{"formula": "C11H14N2O3Pt", "sg": "P-1", "xc": "r²SCAN+rVV10", "first-neighbor distance r(H–O) [angstrom]": 1.03, "first-neighbor distance r(H–C) [angstrom]": 1.08, "first-neighbor distance r(C–O) [angstrom]": 1.23, "first-neighbor distance r(N–C) [angstrom]": 1.30, "first-neighbor distance r(Pt–C) [angstrom]": 1.97}
{"formula": "tetragonal CaPdGa₅", "sg": "No. 123", "xc": "r2SCAN", "first-neighbor distance r(Pd–Ga) [angstrom]": 2.58, "Ga–Ga nearest-neighbor distance [angstrom]": 2.74, "first-neighbor distance r(Ca–Ga) [angstrom]": 2.98}
{"formula": "orthorhombic EuY₃Se₄", "sg": "No. 47", "xc": "r2SCAN", "first-neighbor distance r(Y–Se) [angstrom]": 2.86, "first-neighbor distance r(Eu–Se) [angstrom]": 2.92}
{"formula": "cubic La₆Mg₂₃As", "sg": "No. 225", "xc": "r2SCAN", "Mg–Mg nearest-neighbor distance [angstrom]": 2.99, "first-neighbor distance r(La–As) [angstrom]": 3.03}
{"formula": "orthorhombic Ca₄SbNTe", "sg": "No. 63", "xc": "r²SCAN+rVV10", "first-neighbor distance r(Ca–N) [angstrom]": 2.38, "first-neighbor distance r(Ca–Sb) [angstrom]": 3.18, "first-neighbor distance r(Ca–Te) [angstrom]": 3.22}
{"formula": "orthorhombic HfTaMo₁₄", "sg": "No. 65", "xc": "r2SCAN", "Mo–Mo nearest-neighbor distance [angstrom]": 2.69, "first-neighbor distance r(Hf–Mo) [angstrom]": 2.75, "first-neighbor distance r(Ta–Mo) [angstrom]": 2.75}
{"formula": "Nb2NiP", "sg": "P21/m", "xc": "r2SCAN", "first-neighbor distance r(Ni–P) [angstrom]": 2.19, "first-neighbor distance r(Nb–P) [angstrom]": 2.58}
{"formula": "rhombohedral NaTlB₂Br₈", "sg": "No. 148", "xc": "r²SCAN+rVV10", "first-neighbor distance r(B–Br) [angstrom]": 2.01, "first-neighbor distance r(Na–Br) [angstrom]": 2.98, "first-neighbor distance r(Tl–Br) [angstrom]": 3.55}
{"formula": "tetragonal ScCuAs₂", "sg": "No. 139", "xc": "r2SCAN", "first-neighbor distance r(Cu–As) [angstrom]": 2.49, "As–As nearest-neighbor distance [angstrom]": 2.65, "first-neighbor distance r(Sc–As) [angstrom]": 2.81}
{"formula": "AgSnGeS4", "sg": "Imma", "xc": "r2SCAN", "first-neighbor distance r(Ag–S) [angstrom]": 2.45, "first-neighbor distance r(Ge–S) [angstrom]": 2.55, "first-neighbor distance r(Sn–S) [angstrom]": 2.56}
{"formula": "tetragonal SrEu₂PdO₅", "sg": "No. 127", "xc": "r2SCAN", "first-neighbor distance r(Pd–O) [angstrom]": 1.98, "first-neighbor distance r(Eu–O) [angstrom]": 2.24, "first-neighbor distance r(Sr–O) [angstrom]": 2.90}
{"formula": "trigonal NaGd(SO₄)₂·H₂O", "sg": "No. 154", "xc": "r2SCAN", "first-neighbor distance r(H–O) [angstrom]": 0.97, "first-neighbor distance r(S–O) [angstrom]": 1.47, "first-neighbor distance r(Na–O) [angstrom]": 2.39, "first-neighbor distance r(Gd–O) [angstrom]": 2.40}
{"formula": "monoclinic TlCa₂PuCl₈", "sg": "No. 10", "xc": "r²SCAN+U", "first-neighbor distance r(Ca–Cl) [angstrom]": 2.71, "first-neighbor distance r(Pu–Cl) [angstrom]": 2.71, "first-neighbor distance r(Tl–Cl) [angstrom]": 3.06}
{"formula": "orthorhombic YCmS₃", "sg": "No. 63", "xc": "r2SCAN", "first-neighbor distance r(Y–S) [angstrom]": 2.67, "d_NN(Cm–S) [angstrom]": 2.76}
{"formula": "monoclinic ScPtP", "sg": "No. 11", "xc": "r2SCAN", "first-neighbor distance r(Pt–P) [angstrom]": 2.39, "first-neighbor distance r(Sc–P) [angstrom]": 2.65}
{"formula": "Sr4Ag5Zn2", "sg": "P2/m", "xc": "r2SCAN", "Zn–Zn nearest-neighbor distance [angstrom]": 2.49, "first-neighbor distance r(Ag–Zn) [angstrom]": 2.63, "Ag–Ag nearest-neighbor distance [angstrom]": 2.84, "first-neighbor distance r(Sr–Ag) [angstrom]": 3.24}
{"formula": "monoclinic Rb₃KAu₂Sb₂", "sg": "No. 6", "xc": "r²SCAN+rVV10", "first-neighbor distance r(Au–Sb) [angstrom]": 2.65, "first-neighbor distance r(K–Au) [angstrom]": 3.53, "first-neighbor distance r(Rb–Au) [angstrom]": 3.60}
{"formula": "monoclinic Ga₄SnTe₇", "sg": "No. 7", "xc": "r²SCAN+rVV10", "first-neighbor distance r(Ga–Te) [angstrom]": 2.57, "first-neighbor distance r(Sn–Te) [angstrom]": 2.96}
{"formula": "monoclinic Sc₃PtGe₃", "sg": "No. 12", "xc": "r2SCAN", "first-neighbor distance r(Pt–Ge) [angstrom]": 2.45, "Ge–Ge nearest-neighbor distance [angstrom]": 2.49, "first-neighbor distance r(Sc–Ge) [angstrom]": 2.75}
{"formula": "trigonal Ba₂Pd₁₂Sn₇", "sg": "No. 147", "xc": "r2SCAN", "first-neighbor distance r(Pd–Sn) [angstrom]": 2.65, "first-neighbor distance r(Ba–Sn) [angstrom]": 3.45}
{"formula": "MnVO4", "sg": "C2/m", "xc": "r²SCAN+U", "first-neighbor distance r(V–O) [angstrom]": 1.62, "first-neighbor distance r(Mn–O) [angstrom]": 1.89}
{"formula": "tetragonal Sr₂IrPd₃Sb₄", "sg": "No. 115", "xc": "r2SCAN", "first-neighbor distance r(Pd–Sb) [angstrom]": 2.64, "first-neighbor distance r(Ir–Sb) [angstrom]": 2.67, "first-neighbor distance r(Sr–Ir) [angstrom]": 3.50}
{"formula": "cubic V₁₅Pt", "sg": "No. 221", "xc": "r2SCAN", "V–V nearest-neighbor distance [angstrom]": 2.54, "first-neighbor distance r(V–Pt) [angstrom]": 2.64}
{"formula": "orthorhombic ordered La₂Se₀.₅S₂.₅", "sg": "No. 71", "xc": "r²SCAN+rVV10", "first-neighbor distance r(La–S) [angstrom]": 2.80, "first-neighbor distance r(La–Se) [angstrom]": 3.02}